Calculated properties

HSE06 hybrid DFT gives Ba$_{2}$PdThO$_{6}$ [Fm$\bar{3}$m] a calculated E$_{gap}$ of 3.55 eV.